First-principles data

## Sr3Ga2P4 in C2/c
GW (G0W0@r2SCAN) results
computed band gap: 2.04 eV

## Fe4(P4O13)(PO4)(P2O7) in P-1
HSE06 results
computed band gap: 0.42 eV

## LaTcSi in P4/nmm
r2SCAN results
computed band gap: 0.00 eV

## GaTeSe$_2$ in P1
r2SCAN+rVV10 results
computed band gap: 0.78 eV

## Rb2KTcO4 in I-4
HSE06 results
computed band gap: 2.22 eV

## K$_2$MnFeCl$_6$ in I4/m
HSE06 results
computed band gap: 3.66 eV

## AgCuFeF6 in C2/c
HSE06 results
computed band gap: 3.13 eV

## KFePuS$_3$ in P2$_1$/m
HSE06 results
computed band gap: 1.40 eV

## Sr$_3$Mn$_2$IrO$_9$ in P-3m1
HSE06 results
computed band gap: 0.00 eV

## K$_2$CeThTe$_4$ in P2/m
r2SCAN+rVV10 results
computed band gap: 0.00 eV

## OsNaRbCl6 in C2, #5
HSE06 results
computed band gap: 1.65 eV

## K$_4$AuI$_3$ in Cmmm
HSE06 results
computed band gap: 3.69 eV

## Cs$_2$Sn$_2$SeS$_2$ in C2/m
r2SCAN+rVV10 results
computed band gap: 0.71 eV

## CsAuCl$_4$ in C2/c
r2SCAN+rVV10 results
computed band gap: 2.00 eV

## Ni$_3$RuPt in P-1
r2SCAN results
computed band gap: 0.00 eV

## Sr$_2$AgAl$_3$ in Cm
r2SCAN results
computed band gap: 0.00 eV

## K2PtCl4 in P4/mmm
HSE06 results
computed band gap: 3.28 eV

## Cu$_2$UO$_2$(AsO$_4$)$_2$ in C2/m
r2SCAN+U results
computed band gap: 2.15 eV

## FrKH4 in P1
HSE06 results
computed band gap: 3.78 eV

## AgBiPdS3 in P212121
HSE06 results
computed band gap: 1.50 eV

## C$_{16}$H$_{28}$O$_2$S$_2$Si$_4$ in P-1
r2SCAN+rVV10 results
computed band gap: 4.02 eV

## CuSi$_2$P$_3$ in Imm2
HSE06 results
computed band gap: 0.27 eV

## Ba$_2$MgAs$_2$ in Ibam
HSE06 results
computed band gap: 1.24 eV

## FeGa$_2$Se$_4$ in I-4
HSE06 results
computed band gap: 2.54 eV